{"compound": "diamond cubic Si", "system": "complex of substitutional In and substitutional B (InSi–BSi), minimum-energy configuration at every charge state", "method": "HSE06", "remark": "the pair may not be bound", "(-1/-2) charge transition level above the VBM at -1.5% hydrostatic volume change [eV]": 0.617, "(-1/-2) charge transition level above the VBM at +1.5% hydrostatic volume change [eV]": 0.637, "defect level (-1/-2) above Ev with -2% biaxial strain in the (001) plane, in the energetically preferred orientation [eV]": 0.545, "defect level (-1/-2) above Ev with +2% biaxial strain in the (001) plane, in the energetically preferred orientation [eV]": 0.498, "defect level E(-1/-2) − Ev in the most stable orientation, uniaxially stressed along [110] to -1% strain [eV]": 0.565, "defect level E(-1/-2) − Ev in the most stable orientation, uniaxially stressed along [110] to +1% strain [eV]": 0.600}
{"compound": "In-Ga-O in the amorphous phase (In:Ga at. ratio 3:1)", "system": "O atom (bonded to 2 In and 1 Ga; 2.34 Å from the defect) at interstitial H (charge -1; as H on metal; nearest metals In at 1.8 Å, In at 2.0 Å, Ga at 2.8 Å, In at 3.0 Å and Ga at 3.7 Å)", "method": "r2SCAN", "remark": "such values missed their lab check; a learned potential made the glass; usually not the lowest form at this charge", "NQCC C_Q for ¹⁷O [MHz]": 3.07, "quadrupolar asymmetry parameter ηQ": 0.49}
{"compound": "cubic Al₃Lu", "space_group": "Pm3̄m, no. 221", "system": "0.2 at.% Lu-rich", "method": "r²SCAN + transition-state theory with r²SCAN vibrations", "remark": "this method missed its lab check on diffusion in compounds; a lower path may exist", "diffusion activation energy Q of Lu for net transport, not tracer diffusion, at 300 °C [eV]": 1.73, "log10 of the mass-transport (non-tracer) diffusion coefficient of Lu in cm²/s at 100 °C": -27.2, "log10 of the mass-transport (non-tracer) diffusion coefficient of Lu in cm²/s at 300 °C": -19.1, "log10 of the mass-transport (non-tracer) diffusion coefficient of Lu in cm²/s at 400 °C": -16.8, "frequency factor D0 for net Lu transport (not the tracer value) [cm²/s]": 0.0001, "activation volume ΔV* of the net-transport diffusion coefficient of Lu (not the tracer coefficient) [atomic volumes]": 0.99}
{"compound": "cubic Li₂MgPb", "space_group": "Fm3̄m, no. 225", "system": "r2SCAN-relaxed structure", "method": "HSE06", "ballistic conductance per unit area across the (001) plane [×10¹⁵ S/m²]": 0.368, "ballistic conductance per unit area across the (110) plane [×10¹⁵ S/m²]": 0.390, "ballistic conductance per unit area across the (111) plane [×10¹⁵ S/m²]": 0.397}
{"compound": "tetragonal (P42/nmc) phase of ZrO₂ doped with Pr on 6.25% of cation sites, with 1.56% of the O sites vacant for charge compensation", "system": "no applied stress, one SQS realization with cell contents Zr₃₀Pr₂O₆₃", "method": "r²SCAN+rVV10", "remark": "this method missed its lab check", "direction-averaged clamped-strain static permittivity": 49.0, "lowest principal low-frequency permittivity at constant strain, electronic plus ionic": 20.7, "middle principal static relative permittivity at fixed strain": 59.4, "largest principal static relative permittivity ε^S": 67.0}
{"compound": "loss of one N(CH₃)₂ ligand from Al(N(CH₃)₂)3Cl* to form Al(N(CH₃)₂)2Cl* + N(CH₃)₂* on the aluminum/iridium-terminated IrAl(110) facet", "method": "harmonic transition-state theory on optB88-vdW//rev-vdW-DF2", "remark": "the same calculation in rev-vdW-DF2 missed its lab check on barriers; DFT didn't follow the whole path", "log10(kf/s⁻¹) at 200 °C": 7.2, "log10(kf/s⁻¹) at 300 °C": 8.2, "log10(kf/s⁻¹) at 400 °C": 8.9, "log10 kb (s⁻¹ per site, unit coverages) at 300 °C": 2.9}
{"compound": "cleavage of the B–O bond in the borosilicate glass model cluster B(OH)₂-OSi(OH)₃ by aqueous HCl", "system": "3 extra explicit H2O, [preassociated etchant] = 1 M, associative mechanism", "method": "LC-ωPBE-D3(BJ)/SMD//B3LYP-D4", "remark": "this method missed its lab check", "Gibbs free energy of activation ΔG‡ at 25 °C for the greatest climb from the reactants or any previously reached minimum [kJ/mol]": 93.2, "log10 k (Eyring, per bond, k in s⁻¹, 25 °C, 1 M preassociated etchant)": -3.5}
{"compound": "SO₂H₂⁺ → S(O)H₂⁺ + O (gas phase)", "method": "ωB97M-V//ωB97X-D3(BJ)", "remark": "not checked against measurements; the ion is at best metastable", "E_diss at 0 K [eV]": 2.59}